DFT results

Formula, Functional, Remark, Refractive index at 633 nm
amorphous B₀.₆H₀.₄ (1.626 g/cc), r²SCAN with HSE06's shift, a learned potential made the glass; this method failed a lab check: refractive index, 2.427
amorphous Zn58Ga22W20 oxide, r²SCAN with HSE06's shift, a learned potential made the glass, 1.963
amorphous B₅₀N₅₀ (2.152 g/cc), r²SCAN with HSE06's shift, a learned potential made the glass; this method failed a lab check: refractive index, 1.967
amorphous B₄₅H₂₀N₃₅ (2.505 g/cc), r²SCAN with HSE06's shift, a learned potential made the glass; this method failed a lab check: refractive index, 2.357
amorphous Zn68Ga24In8 oxide, r²SCAN with HSE06's shift, a learned potential made the glass, 2.022
amorphous Sn70Zn25Mg5 oxide, r²SCAN with HSE06's shift, a learned potential made the glass, 2.072
amorphous Si₇₃N₂₇ (2.443 g/cc), r²SCAN with HSE06's shift, a learned potential made the glass; this method failed a lab check: refractive index, 3.515